Calculated properties

r2SCAN on HSE06 geometries predicts that Sb on Si's site in β-Si3N4 in P63/m (charge 0, spin 1/2, about Cs symmetry, nucleus: Si with 4 N at 1.70 to 1.73 Å, 3.23 Å from the atom with the most spin) (remark: this charge is never the stable one; the isotropic part lacks core polarization) has an isotropic ²⁹Si hyperfine parameter A_iso of -10.3 MHz and a b(²⁹Si) (A∥ = a + 2b) of -1.12 MHz. r2SCAN ΔSCF gives an In atom (with a share of the trapped electrons; neighbours O at 2.07, 2.17, 2.26 and 2.37 Å; nearest metal Ga at 2.65 Å; 1.45 Å from the defect) at an O vacancy (charge 0; the missing O was bonded to 1 In and 3 Ga; nearest metals In at 1.5 Å, Ga at 1.6 Å, Ga at 2.7 Å, Ga at 2.7 Å and Ga at 3.1 Å) in amorphous In-Ga oxide (In:Ga = 1:1) (remark: not checked against measurements; a learned potential made the glass; includes a lasting rearrangement of the glass) an In 3d chemical shift in binding energy, referenced to the average of all In sites in the defect-free film of -0.42 eV. PBEsol + Landauer transport gives W at the [1-10]-tilt Σ11 (113) symmetric grain boundary in fcc Cu (on Cu sites, solute coverage 3.14 atoms/nm²) (remark: the same calculation in r2SCAN missed its lab check on pure metals' clean boundaries; may not be converged) a RA_doped − RA_clean of 0.992 fΩ m², a specific resistance of 1.06 fΩ m², a mean electron reflectivity of 54.5 % and an area-normalised Landauer conductance, G/A of 0.5161 ×10¹⁵ S/m². rev-vdW-DF2//r2SCAN+rVV10 gives the etch step (*O)3SiBr + HF(g) + H2O(g) → (*O)2SiBrF + *OH + H2O(g) (HF breaking the Si-O back bond, with H2O as the proton's relay) on α-cristobalite SiO2(101) with 4.9 single silanols per nm² (1.63 nm² cell) (remark: not checked against measurements) an energy change on co-adsorbing the two unreacted molecules (negative means bound) of -1.31 eV, a reaction energy from separated reactants to separated products of 0.73 eV, a reaction energy ΔE at the most favourable site found (isolated reactants to isolated products) of -0.36 eV and an energy of the adsorbed products relative to the separated reactants of 0.03 eV.